With r2SCAN with HSE06 band edges, we obtain for a chlorine substitutional on oxygen (Cl_O) in SrVO5SeF (Pbca) (Wyckoff site 8c, atomic coordinates 0.13, 0.61, 0.39) a (+/0) thermodynamic transition level above the valence band edge of 3.09 eV, a (+/0) thermodynamic transition level below the conduction band edge of 1.40 eV, a (0/-) thermodynamic transition level above the valence band edge of 3.51 eV and a (0/-) thermodynamic transition level below the conduction band edge of 0.97 eV.

Calculations on a (121)-oriented ZnY2S4 surface (Pnma) (top layer S, then 2 S, from the bulk band edges) with r²SCAN yield an EA of 3.66 eV.

Calculations on the (001) surface of CsTmSiS4 (P212121) (ending in Cs over S) with r2SCAN+rVV10 yield a Δz of surface Cs (positive away from the slab center) of -0.18 Å.

With r2SCAN+rVV10 with HSE06 band edges, we obtain for the sulfur vacancy (VS) in titanium trisulfide (P21/m) (at (0.62, 0.25, 0.83), Wyckoff 2e, for the growth condition that minimizes the defect's E_f) a formation energy (EF = Eg/2) of 0.23 eV.

Calculations on an interstitial lithium atom (Li_i) in rubidium hexachloroplatinate (Fm-3m) with r2SCAN+rVV10 with HSE06 band edges (remark: further charges may be stable) yield a PL FWHM (300 K, hole capture, initial charge 0) of 0.52 eV.

With r2SCAN+rVV10, we obtain for a (011)-oriented SnAu2SrS4 surface (I222) (top layer half a layer of Sr, then S) a mean of the two principal surface stresses (tension positive) of 0.1 N/m.

With r²SCAN, we obtain for a (10-10)-oriented Rh5B4 surface (P63/mmc) (top layer half a layer of Rh, then Rh3B4) a mean of the two principal surface stresses (tension positive) of 4.6 N/m.

With r²SCAN, we obtain for a (010)-oriented Zn2CuY2 surface (C2/m) (top layer Zn2CuY2, then Zn2CuY2) an E_vac − EF of 3.68 eV.

With r2SCAN+rVV10 with HSE06 band edges, we obtain for the germanium vacancy (VGe) in Ba2GeSb4S10 (P42/mbc) (under the most favorable growth conditions for the defect) a formation energy (charge +2, Fermi level at VBM) of 0.12 eV, a formation energy (charge 0, Fermi level at VBM) of 1.34 eV, a formation energy (charge -2, Fermi level at VBM) of 2.97 eV and a formation energy (charge -4, Fermi level at VBM) of 4.68 eV.

With r2SCAN with HSE06 band edges, we obtain for interstitial S in Ga2SiS (I-42d) (remark: further charges may be stable) a (0/2-) thermodynamic transition level above the valence band edge of 1.82 eV and a (0/2-) thermodynamic transition level below the conduction band edge of 0.30 eV.

Calculations on yttrium nitrate (P21/c) with r2SCAN+rVV10 yield an enthalpy of formation of -1.08 eV per atom.

Calculations on the (100) surface of K2NaMoF6 (Fm-3m) (ending in half a plane of K2F2 over NaMoF4, from the bulk band edges) with HSE yield an EA of -0.25 eV.

With r2SCAN+rVV10 with HSE06 band edges, we obtain for a carbon substitutional on antimony (CSb) in AlCdSbS (R3m) (under the most favorable growth conditions for the defect) a formation energy (EF = Eg/2) of 2.57 eV.

With HSE, we obtain for the phosphorus vacancy adjacent to a sulfur substitutional on phosphorus (VP–SP) in indium phosphide a pairing energy for S_P (q = +1) + V_P (q = +1) ⇌ (S_P-V_P) (q = +2) (isolated defects minus complex) of -0.09 eV.

Calculations on substitutional phosphorus adjacent to substitutional bismuth (PGe–BiGe) in germanium with HSE yield a (2+/0) thermodynamic transition level above the valence band edge of 0.28 eV and a (2+/0) thermodynamic transition level below the conduction band edge of 0.47 eV.

Calculations on a manganese substitutional on tin (MnSn) in Sn2HgMgAs4 (I-4) (2b site (0, 0, 0.5), under growth conditions most favorable to the defect) with r2SCAN+rVV10 with HSE06 band edges (remark: further charges may be stable) yield a formation energy (EF = Eg/2) of 1.46 eV.

With HSE, we obtain for In on Ga's site next to N on As's site in zinc-blende GaAs (F-43m) a pairing energy for In_Ga (q = 0) + N_As (q = 0) ⇌ (In_Ga-N_As) (q = 0) (isolated defects minus complex) of 0.27 eV.

With r2SCAN with HSE06 band edges, we obtain for the oxygen vacancy (VO) in cesium hydroxide (Pnma) (under the most favorable growth conditions for the defect) (remark: further charges may be stable) a formation energy (EF = Eg/2) of 0.02 eV.

Calculations on a (100)-oriented Sr2C3 surface (Fdd2) (top layer SrC, then C, from the bulk band edges) with r²SCAN yield an EA of 1.09 eV.

Calculations on a chlorine substitutional on oxygen (ClO) in Na2KP3O9 (P-1) (Wyck. 2i, x/a = 0.39, y/b = 0.11, z/c = 0.23) with r2SCAN with HSE06 band edges yield a PL FWHM (300 K, hole capture, initial charge -1) of 0.86 eV.

With r2SCAN+rVV10 with HSE06 band edges, we obtain for a praseodymium-on-cesium antisite defect (PrCs) in PmPr2Cs3S6 (C2/m) (at (0, 0, 0), Wyckoff 2a) (remark: further charges may be stable) a number of unpaired electrons outside 4f shells in charge state +2 of 0.00 and a number of unpaired electrons outside 4f shells in charge state +1 of 1.

Calculations on Ca_i migration in boron arsenide (zinc-blende, q = +2) with RPA+ on r2SCAN's orbitals (remark: this method missed its lab check) yield an Em (3D) of 2.38 eV.

Calculations on an interstitial cobalt atom (Co_i) in dysprosia (Ia-3) with r2SCAN with HSE06 band edges (remark: 4f levels left out) yield a (4+/3+) thermodynamic transition level above the valence band edge of 0.13 eV, a (4+/3+) thermodynamic transition level below the conduction band edge of 5.35 eV, a (3+/2+) thermodynamic transition level above the valence band edge of 1.22 eV, a (3+/2+) thermodynamic transition level below the conduction band edge of 4.26 eV, a (2+/+) thermodynamic transition level above the valence band edge of 2.79 eV and a (2+/+) thermodynamic transition level below the conduction band edge of 2.70 eV.

With r²SCAN, we obtain for a (100)-oriented AgBaSeF surface (P4/nmm) (top layer AgBaSeF, then AgBaSeF, from the bulk band edges) a valence band maximum below the vacuum level of 4.16 eV.

Calculations on Ni2SiO4 (Pnma) with r2SCAN+U yield an E_hull of 0.0 meV atom⁻¹ and a ρ_calc of 4.89 g/cm^3. Experiment gives Ni2SiO4 (Pnma) a density of 4.923 g/cm³ (olivine, 298 K, X-ray).

With r²SCAN, we obtain for the (100) surface plane of magnetite (ferroferric oxide) (top layer Fe2O4, then Fe) an E_vac − EF of 4.84 eV. When Fe3O4 (magnetite, Fd-3m) is measured, the work function is 5.2 eV (approximate value).

Calculations on an yttrium substitutional on hafnium adjacent to a phosphorus substitutional on silicon (YHf–PSi) in hafnon (hafnium silicate) with HSE (remark: some electrons of P_Si–Y_Hf(-4) may be the host's own; P_Si–Y_Hf(-4) may not be converged; shallow levels aren't counted) yield a most negative stable charge state of -4 e.

Calculations on a nitrogen substitutional on germanium (NGe) in zinc-blende GeSi (F-43m) (under the most favorable growth conditions for the defect) with r2SCAN with HSE06 band edges yield a formation energy (charge +1, Fermi level at VBM) of 4.13 eV, a formation energy (charge 0, Fermi level at VBM) of 3.97 eV, a formation energy (charge -1, Fermi level at VBM) of 4.59 eV, a formation energy (charge -2, Fermi level at VBM) of 5.77 eV and a formation energy (charge -3, Fermi level at VBM) of 7.11 eV.

Calculations on the indium vacancy adjacent to a tin substitutional on gallium (VIn–SnGa) in IGZO (P2/m) (alloy in an ordered configuration) with PBE0 (remark: Sn_Ga–v_In(-2) can rearrange into a lower defect; Sn_Ga–v_In can rearrange into a lower defect) yield a pairing energy for Sn_Ga (q = +1) + V_In (q = -3) ⇌ (Sn_Ga-V_In) (q = -2) (isolated defects minus complex) of 0.94 eV.

Calculations on the (111) surface of Pd2ZrGa (Fm-3m) (ending in half a plane of Ga over Pd) with r²SCAN yield a γ_surf of 1.55 J/m².

Calculations on a (010)-oriented LiRbF2 surface (C2/c) (top layer 2 Rb, then F) with r²SCAN yield a filled surface-state position with respect to the VB maximum of 0.20 eV and a mean of the two principal surface stresses (tension positive) of 0.3 N/m.

Calculations on the oxygen vacancy adjacent to a strontium substitutional on hafnium (VO–SrHf) in o-hafnia (Pca21) with HSE yield a pairing energy for Sr_Hf (q = -2) + V_O (q = +2) ⇌ (Sr_Hf-V_O) (q = 0) (isolated defects minus complex) of 1.95 eV, a pairing energy for Sr_Hf (q = -2) + V_O (q = +1) ⇌ (Sr_Hf-V_O) (q = -1) (isolated defects minus complex) of 1.39 eV, a pairing energy for Sr_Hf (q = -2) + V_O (q = 0) ⇌ (Sr_Hf-V_O) (q = -2) (isolated defects minus complex) of 0.36 eV and a pairing energy for Sr_Hf (q = -2) + V_O (q = -2) ⇌ (Sr_Hf-V_O) (q = -4) (isolated defects minus complex) of 0.07 eV.